TlFe(BO3)(NO3) (R3); r²SCAN+U+rVV10; elastic shear modulus 18 GPa; E 47 GPa
Nb4MoGe3 (I4/mcm); r²SCAN; elastic shear modulus 106 GPa; E 270 GPa
PdSiSe (P213); r²SCAN; elastic shear modulus 62.8 GPa; E 160 GPa
Na2MgCl4 (Pbam); r²SCAN+rVV10; elastic shear modulus 16 GPa; E 41 GPa
RhTaO4 (I41md); r²SCAN; elastic shear modulus 94 GPa; E 250 GPa
half-Heusler TaFeSb; r²SCAN; elastic shear modulus 99 GPa; E 253 GPa
CaLaNiTaO6 (P21); r²SCAN+U; elastic shear modulus 76 GPa; E 197 GPa
Cs3W2Si2N8 (P-4m2); r²SCAN; elastic shear modulus 51 GPa; E 136 GPa
VRe3C2 (P63/mmc); GGA-PBEsol; elastic shear modulus 232 GPa; E 579 GPa
W2B (P3221); r²SCAN; elastic shear modulus 177 GPa; E 454 GPa
Ga2Al2Ge9SiO26 (P-1); r²SCAN+rVV10; elastic shear modulus 137 GPa; E 347 GPa
Zn2WO4 (C2/c); r²SCAN+U; elastic shear modulus 45 GPa; E 117 GPa
PrWN3 (R3c); r²SCAN; elastic shear modulus 61 GPa; E 165 GPa
Li3Ba3CuZnGe2SiS12 (P1); r²SCAN; elastic shear modulus 25 GPa; E 62 GPa
CsLa2CuSe4 (Cmcm); r²SCAN+rVV10; elastic shear modulus 23 GPa; E 59 GPa
Ca2Mg7NiTe9 (R3m); r²SCAN+rVV10; elastic shear modulus 29 GPa; E 72 GPa
Pt8Ag14F (P2/m); r²SCAN; elastic shear modulus 38 GPa; E 104 GPa
ScHf2TiC4 (R-3m); r²SCAN; elastic shear modulus 153 GPa; E 373 GPa
K3SbO (P1); r²SCAN; elastic shear modulus 7 GPa; E 18 GPa
LiScU2O4Cl8 (P-1); r²SCAN+rVV10; elastic shear modulus 17 GPa; E 42 GPa
Cr3Te4 (I-43m); r²SCAN; elastic shear modulus 26 GPa; E 66 GPa
V5WO12 (Cmmm); r²SCAN; elastic shear modulus 116 GPa; E 299 GPa
Li3Hf9N11 (P2/m); r²SCAN; elastic shear modulus 165 GPa; E 395 GPa
Sr2ZrSiO6 (Fm-3m); r²SCAN; elastic shear modulus 120 GPa; E 300 GPa